First-principles data

Compound; Symmetry; Method; Shear modulus [GPa]; Young's modulus [GPa]
HfSiTe; P4/nmm, tetragonal; DFT-r2SCAN; 33; 79